[r²SCAN+SOC] monoclinic Cd2PbSe4Zn(010) surface in Cm, film thickness 6.4 Å (remark: doubtful: it includes the strain energy of another functional's geometry): surface energy = 0.2 J/m2
[PET-OMat-S (machine-learned potential)] tetragonal Fe4Ge6Hf(001) surface in I-42m, film thickness 4.3 Å: surface energy = 1.3 J/m2